Simulation summary

PBEsol gives monoclinic ZrO2, space group P21/c (clamped to the polar phase's (011) plane at -3% biaxial strain, in its own lowest orientation) (remark: not checked against measurements) a ⟨ε^S⟩, static relative permittivity of 21.5, a static permittivity normal to the film (at fixed strain, with its long axis at about 45° to the film's normal, its twofold axis in the film's plane and the normal within its acute angle) of 20.2, a tr(ε∞)/3 of 5.28, a minimum principal static dielectric constant (clamped, constant strain) of 17.6, an intermediate principal static dielectric constant (strain-clamped) of 21.5 and a largest principal static dielectric constant at fixed strain of 25.5. PBEsol predicts that rutile TiO2 ((101) film at -3% biaxial strain, space group P21/c, the ideal rutile cell's axes, single domain at 0 K and fixed strain) (remark: the same calculation in r2SCAN+rVV10 missed its lab check; undoped rutile TiO2 comes out much too soft) has an average static dielectric constant of 299, a static εr perpendicular to the film surface of 540, a static dielectric constant along a of 307, a static εr along b of 199 and a static permittivity εc of 392. LDA gives tetragonal (P42/nmc) ZrO2 with Gd on 6.25% of the cation sites and compensating vacancies on 1.56% of the O sites (clamped to the polar phase's (001) plane at 0% biaxial strain, in its own lowest orientation, one quasi-random Zr30Gd2O63 cell) (remark: the same calculation in r2SCAN+rVV10 missed its lab check) a ⟨ε^S⟩, static relative permittivity of 41.2, an ε⊥ at constant strain (4-fold axis in-plane) of 50.6, a minimum principal static dielectric constant (clamped, constant strain) of 22.1, an intermediate principal static dielectric constant (strain-clamped) of 47.1 and a largest principal static dielectric constant at fixed strain of 54.2. r2SCAN+rVV10 predicts that Hf0.5Zr0.5O2 in the monoclinic P21/c structure with 6.25% O-site vacancies, uncompensated (stress-free, one quasi-random Hf16Zr16O60 cell) (remark: not checked against measurements) has a ⟨ε^S⟩, static relative permittivity of 19.4, a tr(ε∞)/3 of 5.77, a minimum principal static dielectric constant (clamped, constant strain) of 16.3, an intermediate principal static dielectric constant (strain-clamped) of 19.8 and a largest principal static dielectric constant at fixed strain of 22.2. LDA predicts that m-phase ZrO2 (P21/c) with a cerium content of 6.25% of all cations (clamped to the polar phase's (001) plane at +2% biaxial strain, in its own lowest orientation, one quasi-random Zr30Ce2O64 cell) (remark: not checked against measurements) has a ⟨ε^S⟩, static relative permittivity of 20.1, a strain-clamped static permittivity along the film normal, with both the long axis and the twofold axis in the plane of the film of 22.7, a tr(ε∞)/3 of 5.40, a minimum principal static dielectric constant (clamped, constant strain) of 17.1, an intermediate principal static dielectric constant (strain-clamped) of 20.4 and a largest principal static dielectric constant at fixed strain of 22.7. r2SCAN+rVV10 gives O-deficient, Ba-doped monoclinic HfO2 (P21/c), 3.12% of cation sites holding Ba and 1.56% of O sites empty for charge neutrality (clamped to the polar phase's (001) plane at -3% biaxial strain, in its own lowest orientation, one quasi-random Hf31BaO63 cell) (remark: not checked against measurements) a ⟨ε^S⟩, static relative permittivity of 16.6, a static permittivity normal to the film at fixed strain, with its long axis along the film's normal and its twofold axis in the film's plane of 15.0, a tr(ε∞)/3 of 4.63, a minimum principal static dielectric constant (clamped, constant strain) of 14.3, an intermediate principal static dielectric constant (strain-clamped) of 17.4 and a largest principal static dielectric constant at fixed strain of 18.1. PBEsol gives ZrO2:La,Ce (P21/c monoclinic), La on 6.25% and Ce on 3.12% of cation sites, compensating vacancies on 1.56% of O sites (stress-free, one quasi-random Zr29La2CeO63 cell) a ⟨ε^S⟩, static relative permittivity of 22.3, a minimum principal static dielectric constant (clamped, constant strain) of 18.7, an intermediate principal static dielectric constant (strain-clamped) of 23.3 and a largest principal static dielectric constant at fixed strain of 24.9. r2SCAN+rVV10 gives Hf0.5Zr0.5O2:Y,Ti (P21/c monoclinic), Y on 6.25% and Ti on 3.12% of cation sites, compensating vacancies on 1.56% of O sites (stress-free, one quasi-random Zr15Hf14Y2TiO63 cell) a ⟨ε^S⟩, static relative permittivity of 18.6, a minimum principal static dielectric constant (clamped, constant strain) of 15.8, an intermediate principal static dielectric constant (strain-clamped) of 19.1 and a largest principal static dielectric constant at fixed strain of 20.7. r²SCAN predicts that tetragonal (P42/nmc) ZrO2 with La on 12.5% of the cation sites and compensating vacancies on 3.12% of the O sites (stress-free, one quasi-random Zr28La4O62 cell) (remark: the same calculation in r2SCAN+rVV10 missed its lab check; the tetragonal cell is distorted, and is tetragonal only on average) has a ⟨ε^S⟩, static relative permittivity of 43.1, a minimum principal static dielectric constant (clamped, constant strain) of 25.9, an intermediate principal static dielectric constant (strain-clamped) of 41.4 and a largest principal static dielectric constant at fixed strain of 62.2. r²SCAN predicts that polar orthorhombic (Pca21) Hf0.5Zr0.5O2 with Ca on 3.12% of the cation sites and compensating vacancies on 1.56% of the O sites ((111) film at +3% biaxial strain, one quasi-random Zr16Hf15CaO63 cell) (remark: not checked against measurements) has a ⟨ε^S⟩, static relative permittivity of 29.9, an out-of-plane static dielectric constant at fixed strain of 28.2, a tr(ε∞)/3 of 4.78, an ε11^S (static, a = long axis) of 22.2, a static dielectric constant along b at fixed strain of 31.9 and an εcc(0) at fixed strain, c being the polar axis of 35.7. r²SCAN predicts that O-deficient, Mg-doped monoclinic HfO2 (P21/c), 3.12% of cation sites holding Mg and 1.56% of O sites empty for charge neutrality (clamped to the polar phase's (001) plane at 0% biaxial strain, in its own lowest orientation, one quasi-random Hf31MgO63 cell) (remark: not checked against measurements) has a ⟨ε^S⟩, static relative permittivity of 17.4, a static permittivity normal to the film at fixed strain, with its long axis along the film's normal and its twofold axis in the film's plane of 14.9, a tr(ε∞)/3 of 4.50, a minimum principal static dielectric constant (clamped, constant strain) of 14.5, an intermediate principal static dielectric constant (strain-clamped) of 18.7 and a largest principal static dielectric constant at fixed strain of 18.9. PBEsol gives Zr-alloyed SrTiO3 perovskite with 1 Zr on the Ti sublattice per 8 formula units (stress-free, space group R3, pseudocubic axes a ≤ b ≤ c, single domain at 0 K and fixed strain) (remark: the same calculation in r2SCAN+rVV10 missed its lab check; the cell is polar, so this may be a frozen ferroelectric's response; omits the quantum motion that keeps real SrTiO3 non-polar) an average static dielectric constant of 87.6, a static dielectric constant along a of 87.6, a static εr along b of 87.6 and a static permittivity εc of 87.6.